Computed values

With HSE06 on r2SCAN geometries, we obtain for GaAlAs₂:Te (P-4m2, 6.25% of As sites, [Te] = 1.4×10²¹ cm⁻³) (ordered alloy, neutral dopants in a periodic supercell, undoped r2SCAN lattice parameters, without SOC) (remark: this method missed its lab check) a Burstein–Moss shift ΔE_BM (undoped host, rigid bands, same electron concentration) of 0.486 eV, an optical effective mass of the undoped host in the rigid-band approximation at the same electron concentration of 0.356 m_e and an unscreened plasmon energy of the undoped host at matched electron density in the rigid-band approximation (RBA) of 2.30 eV.
With r2SCAN+rVV10, we obtain for Zn_5 on NH-terminated TiN(111), NH filling every site of the next N layer (most stable structure that is 3D or stands on the surface) (remark: an idealized termination) a d_min(Zn-Zn) in the cluster of 2.40 Å, a minimum distance to surface N atoms of 2.06 Å, a Bader net charge on the supported cluster (positive = electron-deficient) of 0.51 e, a total Hirshfeld spin moment of the cluster of 0.7 μ_B and an adhesion energy relative to the free cluster frozen in its supported geometry (positive = bound) of 1.59 eV.